Simulation summary

Crystal  Space group  Functional  Magnetic moment [μB/atom]
TlBi2B5O12  Pnma  HSE06+D3  0.00